Calculated properties

Calculations on the (310) surface of Na2SrSiS4 (I-42m) with r²SCAN (remark: perhaps lowered by a distortion) yield a specific surface energy of 0.5 J/m2.